formula; symmetry; functional; remark; energy liberated by reaction with solid Al [eV per Al atom]
ZrB3; R-3m; DFT-r2SCAN; the crystal is unstable; 8.27